Calculated properties

BaVRuO6 [P312], (11-20) surface, 7.7 Å film
functional: DFT-PBEsol
remark: not the ground state; doubtful: the gap is so narrow that the bands may be crossed or inverted
calculated E_gap: 0.13 eV

BaSr4O5 [C2/m], (010) surface plane, slab thickness = 7.3 Å
functional: DFT-PBEsol
calculated E_gap: 1.86 eV